Computed values

PbAl$_{2}$Cl$_{8}$ (C2/c) / r2SCAN+rVV10 / mean Bader basin volume (Pb): 24.5 Å³ / mean Bader basin volume (Al): 4.5 Å³ / mean Bader basin volume (Cl): 33.3 Å³
HfTi4Bi4 (I4/m) / r2SCAN meta-GGA / electrons per atom (filled shells, Bi 6p): 3.6 / band centre from the Fermi level (filled shells, Bi 6p): -2.66 eV
NaLiTeCl$_{6}$ (P$\bar{3}$1c) / r2SCAN+rVV10 / energy above hull: 9 meV/atom / cohesive energy: 2.85 eV/atom / density: 2.79 g/cm³ / formation energy with spin-orbit coupling: -1.380 eV/atom
Mg$_{8}$CuAu$_{2}$ (Immm) / r2SCAN meta-GGA / resistivity times mean free path along worst axis: 14.9 ×10⁻¹⁶ Ω m²
Nb$_{6}$W (R$\bar{3}$) / r2SCAN meta-GGA / elastic constant (C15): 19.7 GPa
Sr$_{3}$AlAs$_{3}$ (Cmce) / r2SCAN+rVV10 / bulk modulus: 48 GPa
MgHgS2 (Pna21) / r2SCAN meta-GGA / volume: 24.3 Å³/atom
Fe$_{3}$Pd$_{2}$Pt (Cmmm) / r2SCAN meta-GGA / states at Fermi level with spin-orbit coupling: 0.61 per eV per atom